DFT results

Task: estimate the r2SCAN+rVV10 result for SiH2(NMe2)2 adsorbed on α-cristobalite SiO2(101) with 4.9 single silanols per nm² (0.61 intact molecules per nm²).
Answer: substrate deformation energy E_def,sub 0.22 eV, distortion energy of the adsorbate, E_dist,ads 0.07 eV, adsorbate-slab interaction energy, excluding deformation energies -1.22 eV and E_ads,nl (nonlocal dispersion part of the adsorption energy) -0.35 eV